Q: What does r2SCAN with spin-orbit coupling, self-consistent give for tetragonal La5Mn3N8 in P4/mmm?
A: The magnetic anisotropy constant K (r²SCAN, self-consistent) is 0.18 MJ/m³ and the self-consistent r2SCAN magnetic anisotropy energy per magnetic atom is 0.090 meV.

Task: estimate the r2SCAN with spin-orbit coupling, self-consistent result for NiAs-type iron monoantimonide.
Answer: magnetic anisotropy constant K (r²SCAN, self-consistent) 2.06 MJ/m³ and self-consistent r2SCAN magnetic anisotropy energy per magnetic atom 0.475 meV

Task: estimate the r2SCAN with spin-orbit coupling, self-consistent result for WFe2 Laves phase.
Answer: magnetic anisotropy constant K (r²SCAN, self-consistent) -4.54 MJ/m³ and self-consistent r2SCAN magnetic anisotropy energy per magnetic atom -0.548 meV

Task: estimate the r2SCAN with spin-orbit coupling, self-consistent result for Fe6SiAs2 in P-62m.
Answer: magnetic anisotropy constant K (r²SCAN, self-consistent) 0.64 MJ/m³ and self-consistent r2SCAN magnetic anisotropy energy per magnetic atom 0.075 meV

Q: What does r2SCAN with spin-orbit coupling, self-consistent give for tetragonal manganese bismuth in P4/mmm?
A: The magnetic anisotropy constant K (r²SCAN, self-consistent) is 10.34 MJ/m³ and the self-consistent r2SCAN magnetic anisotropy energy per magnetic atom is 2.995 meV.

Task: estimate the r2SCAN with spin-orbit coupling, self-consistent result for orthorhombic Fe2Pd3 in Cmcm.
Answer: magnetic anisotropy constant K (r²SCAN, self-consistent) 0.68 MJ/m³ and self-consistent r2SCAN magnetic anisotropy energy per magnetic atom 0.151 meV

Task: estimate the r2SCAN with spin-orbit coupling, self-consistent result for CoMnCr2Te6 in P-31m.
Answer: magnetic anisotropy constant K (r²SCAN, self-consistent) 0.67 MJ/m³ and self-consistent r2SCAN magnetic anisotropy energy per magnetic atom 0.264 meV

Q: What does r2SCAN with spin-orbit coupling, self-consistent give for FeCo in R-3m?
A: The magnetic anisotropy constant K (r²SCAN, self-consistent) is -1.80 MJ/m³ and the self-consistent r2SCAN magnetic anisotropy energy per magnetic atom is -0.130 meV.

Q: What does r2SCAN with spin-orbit coupling, self-consistent give for orthorhombic W2MnB4 in Immm?
A: The magnetic anisotropy constant K (r²SCAN, self-consistent) is 1.48 MJ/m³ and the self-consistent r2SCAN magnetic anisotropy energy per magnetic atom is 0.614 meV.

Q: What does r2SCAN with spin-orbit coupling, self-consistent give for La2Fe11Ir6 in R-3m?
A: The magnetic anisotropy constant K (r²SCAN, self-consistent) is -1.62 MJ/m³ and the self-consistent r2SCAN magnetic anisotropy energy per magnetic atom is -0.272 meV.

Task: estimate the r2SCAN with spin-orbit coupling, self-consistent result for MnTe2 in P-3m1.
Answer: magnetic anisotropy constant K (r²SCAN, self-consistent) 5.14 MJ/m³ and self-consistent r2SCAN magnetic anisotropy energy per magnetic atom 2.546 meV

Task: estimate the r2SCAN with spin-orbit coupling, self-consistent result for orthorhombic TaMnAl in Cmcm.
Answer: magnetic anisotropy constant K (r²SCAN, self-consistent) 4.53 MJ/m³ and self-consistent r2SCAN magnetic anisotropy energy per magnetic atom 1.272 meV

Task: estimate the r2SCAN with spin-orbit coupling, self-consistent result for trigonal Cr3HfV2Te6 in P-31m.
Answer: magnetic anisotropy constant K (r²SCAN, self-consistent) -0.95 MJ/m³ and self-consistent r2SCAN magnetic anisotropy energy per magnetic atom -0.335 meV

Q: What does r2SCAN with spin-orbit coupling, self-consistent give for tetragonal MnFe2CoPt4 in P4/mmm?
A: The magnetic anisotropy constant K (r²SCAN, self-consistent) is -0.79 MJ/m³ and the self-consistent r2SCAN magnetic anisotropy energy per magnetic atom is -0.137 meV.

Task: estimate the r2SCAN with spin-orbit coupling, self-consistent result for rhombohedral Ta2Mn3Al in R-3m.
Answer: magnetic anisotropy constant K (r²SCAN, self-consistent) 5.17 MJ/m³ and self-consistent r2SCAN magnetic anisotropy energy per magnetic atom 0.928 meV

Q: What does r2SCAN with spin-orbit coupling, self-consistent give for TaFe3 in R-3m?
A: The magnetic anisotropy constant K (r²SCAN, self-consistent) is 4.01 MJ/m³ and the self-consistent r2SCAN magnetic anisotropy energy per magnetic atom is 0.436 meV.

Task: estimate the r2SCAN with spin-orbit coupling, self-consistent result for trigonal MnCr2VTe6 in P-31m.
Answer: magnetic anisotropy constant K (r²SCAN, self-consistent) 3.64 MJ/m³ and self-consistent r2SCAN magnetic anisotropy energy per magnetic atom 1.435 meV

Q: What does r2SCAN with spin-orbit coupling, self-consistent give for trigonal vanadium ditelluride in P-3m1?
A: The magnetic anisotropy constant K (r²SCAN, self-consistent) is 0.37 MJ/m³ and the self-consistent r2SCAN magnetic anisotropy energy per magnetic atom is 0.179 meV.

Q: What does r2SCAN with spin-orbit coupling, self-consistent give for hexagonal RbCr2OsO6 in P6322?
A: The magnetic anisotropy constant K (r²SCAN, self-consistent) is 14.05 MJ/m³ and the self-consistent r2SCAN magnetic anisotropy energy per magnetic atom is 4.559 meV.

Q: What does r2SCAN with spin-orbit coupling, self-consistent give for orthorhombic Fe5OsAl2 in Immm?
A: The magnetic anisotropy constant K (r²SCAN, self-consistent) is 1.20 MJ/m³ and the self-consistent r2SCAN magnetic anisotropy energy per magnetic atom is 0.149 meV.

Task: estimate the r2SCAN with spin-orbit coupling, self-consistent result for tetragonal Co3Pt4Sb in I4/mmm.
Answer: magnetic anisotropy constant K (r²SCAN, self-consistent) -1.47 MJ/m³ and self-consistent r2SCAN magnetic anisotropy energy per magnetic atom -0.356 meV

Task: estimate the r2SCAN with spin-orbit coupling, self-consistent result for rhombohedral MnPo2 in R-3m.
Answer: magnetic anisotropy constant K (r²SCAN, self-consistent) 24.74 MJ/m³ and self-consistent r2SCAN magnetic anisotropy energy per magnetic atom 13.595 meV

Q: What does r2SCAN with spin-orbit coupling, self-consistent give for YFeIr in Imma?
A: The magnetic anisotropy constant K (r²SCAN, self-consistent) is 2.59 MJ/m³ and the self-consistent r2SCAN magnetic anisotropy energy per magnetic atom is 0.839 meV.

Q: What does r2SCAN with spin-orbit coupling, self-consistent give for trigonal V2MnBiPo2 in P-3m1?
A: The magnetic anisotropy constant K (r²SCAN, self-consistent) is -4.93 MJ/m³ and the self-consistent r2SCAN magnetic anisotropy energy per magnetic atom is -1.523 meV.

Task: estimate the r2SCAN with spin-orbit coupling, self-consistent result for Co3B in Pnma.
Answer: magnetic anisotropy constant K (r²SCAN, self-consistent) 0.98 MJ/m³ and self-consistent r2SCAN magnetic anisotropy energy per magnetic atom 0.076 meV

Q: What does r2SCAN with spin-orbit coupling, self-consistent give for tetragonal chromium monotelluride in P4/nmm?
A: The magnetic anisotropy constant K (r²SCAN, self-consistent) is 5.74 MJ/m³ and the self-consistent r2SCAN magnetic anisotropy energy per magnetic atom is 1.861 meV.

Task: estimate the r2SCAN with spin-orbit coupling, self-consistent result for FePdPt in I4mm.
Answer: magnetic anisotropy constant K (r²SCAN, self-consistent) 2.63 MJ/m³ and self-consistent r2SCAN magnetic anisotropy energy per magnetic atom 0.701 meV

Q: What does r2SCAN with spin-orbit coupling, self-consistent give for hexagonal Fe3Bi in P63/mmc?
A: The magnetic anisotropy constant K (r²SCAN, self-consistent) is 1.41 MJ/m³ and the self-consistent r2SCAN magnetic anisotropy energy per magnetic atom is 0.186 meV.

Q: What does r2SCAN with spin-orbit coupling, self-consistent give for trigonal Fe9C2 in P321?
A: The magnetic anisotropy constant K (r²SCAN, self-consistent) is 2.96 MJ/m³ and the self-consistent r2SCAN magnetic anisotropy energy per magnetic atom is 0.244 meV.

Q: What does r2SCAN with spin-orbit coupling, self-consistent give for Mn2TaV3Sb2Te4 in P-3m1?
A: The magnetic anisotropy constant K (r²SCAN, self-consistent) is -1.91 MJ/m³ and the self-consistent r2SCAN magnetic anisotropy energy per magnetic atom is -0.651 meV.